Calculated properties

DFT (r2SCAN) run on nickeline (NiAs) (remark: another defect is cheaper) finished: lowest antisite pair formation energy = 3.48 eV
r²SCANh run on Ag8Cd16Al8TeS31 (Cm) finished: theoretical band-gap energy (incl. SOC) = 2.22 eV, density ρ = 4.42 g/cm^3, signed distance to the hull of all other phases (positive above) = 9 meV per atom
DFT (r2SCAN) run on Co2 Gd2 Hg1 (Cmmm, orthorhombic) finished: density ρ = 10.03 g/cm^3, signed distance to the hull of all other phases (positive above) = 14 meV per atom, cohesive energy = 3.85 eV/atom, DOS(E_F) = 0.69 per eV per atom
DFT (r2SCAN) run on Fe5 Ge1 (P-3m1, trigonal), C interstitial defect finished: binding energy of a single interstitial C atom = -1.31 eV, ΔV on adding one C atom = 4.9 Å^3, change in the cell's net magnetic moment due to a single carbon interstitial = -1.87 Bohr magnetons
DFT (r2SCAN) run on Ca4 Ni1 O6 (R-3c, rhombohedral) finished: shear modulus μ = 72 GPa, elastic modulus (E) = 181 GPa
DFT (r2SCAN) run on N1 Th3 Y1 (Pm-3m, cubic) finished: E_form = -0.66 eV/atom
r²SCAN+rVV10 run on Y2IrO6 (P21/c) finished: bulk modulus B_0 = 92 GPa
DFT (r2SCAN) run on Ca8NiPt7F48 (R-3) finished: V/N = 14.4 A^3/atom
DFT (r2SCAN) run on Hf1 Mg1 (P4/nmm, tetragonal) finished: bulk modulus B_0 = 65 GPa
DFT (r2SCAN) run on Cu7 Dy3 Si4 (C2/m, monoclinic) (remark: 4f moments left out) finished: total magnetic moment per atom = 0.00 μB/atom
r²SCAN0 run on Ba16 Mn1 O32 Zr7 (P4/mmm, tetragonal) (remark: the magnetic order is undecided) finished: total magnetic moment per atom = 0.05 μB/atom
DFT (r2SCAN) run on Ba3 Mg1 Nb2 O9 (P-3m1, trigonal), neutral vacant Nb site finished: change in net spin moment caused by a single vacancy = 1 Bohr magnetons
DFT (r2SCAN) run on LaNi4As2 (P42/mnm) finished: shear modulus μ = 61 GPa, elastic modulus (E) = 161 GPa
DFT (r2SCAN) run on La3HgN (Pm-3m), (110) surface (remark: perhaps lowered by a distortion) finished: surface energy = 0.82 J/m²
a learned potential, on slabs that it relaxed and DFT didn't run on O1 Zr3 (R-3c, rhombohedral) finished: Wulff-averaged surface energy from slabs optimized by a machine learning interatomic potential without DFT relaxation = 2.11 J/m², Wulff area fraction of the main facet family from slabs relaxed with a machine-learning potential but not with DFT = 53.9 %, Wulff shape flatness (MLIP-relaxed slabs, no DFT relaxation) = 1, elongation of the Wulff construction from slabs optimized with a machine learning interatomic potential but not with DFT = 1.05, Wulff shape sphericity (MLIP-relaxed slabs, no DFT relaxation) = 0.97
G0W0 with spin-orbit coupling run on Al1 La3 O6 (Cmc21, orthorhombic) finished: theoretical band gap E_g = 6.87 eV
DFT (r2SCAN) run on Ga2 Ir3 Y1 (P6/mmm, hexagonal), (10-11) surface finished: r2SCAN E_ads(H2O, molecular) = -1.15 eV
the study of a defect (r²SCAN, against HSE06's band edges, with one trapped carrier's self-interaction removed) run on BaSr3Ti4O12 (I4mm), Sc on Ti's site finished: defect formation energy E_f (E_F at midgap, most favorable chemical potentials) = 0.12 eV
hybrid DFT (HSE06) run on Ir1 Mg1 O4 (P2/c, monoclinic) finished: theoretical band gap E_g = 1.67 eV
DFT (r2SCAN) run on Dy1 Pd1 Tl1 (P-62m, hexagonal) finished: density ρ = 11.95 g/cm^3, signed distance to the hull of all other phases (positive above) = -17 meV per atom, DOS(E_F) = 0.76 per eV per atom
DFT (r2SCAN) run on Ni2 Rh3 (C2/m, monoclinic), (31-1) surface finished: surface energy = 2.09 J/m²
r²SCAN+rVV10 run on Ca1 Te4 Y2 (P2/m, monoclinic), neutral vacant Te site (remark: unsure) finished: change in net spin moment caused by a single vacancy = 0.00 Bohr magnetons
hybrid DFT (HSE06) run on Li7 O6 Ta1 (R3, rhombohedral) finished: total magnetic moment per atom = 0.00 μB/atom
DFT (r2SCAN) run on B4 Mg2 Ru5 (Pbam, orthorhombic), (100) surface (remark: on (100), with the saddle 0.49 eV below the gas) finished: E_a(H2O(g) dissociative adsorption, r2SCAN) = 0.00 eV